{"formula": "NaVF4", "sg": "P21/c", "xc": "r²SCAN+U", "average spin moment per V atom including induced moments [Bohr magnetons]": 2}
{"formula": "RbMg3CdSb3", "sg": "Pmm2", "xc": "r²SCAN+rVV10", "first-neighbor distance r(Mg–Sb) [Å]": 2.81, "first-neighbor distance r(Cd–Sb) [Å]": 2.83, "first-neighbor distance r(Rb–Sb) [Å]": 3.96}
{"formula": "PuTiF7", "sg": "P21", "xc": "r2SCAN", "Pu-projected spin moment magnitude from a calculation with spin-orbit coupling [Bohr magnetons]": 4.16, "net μ_spin (SOC) [μB per formula unit]": 4.85}
{"formula": "HgAlSe", "sg": "P-6m2", "xc": "r²SCAN+rVV10", "first-neighbor distance r(Al–Se) [Å]": 2.44, "first-neighbor distance r(Hg–Al) [Å]": 2.60, "Hg–Hg nearest-neighbor distance [Å]": 3.69}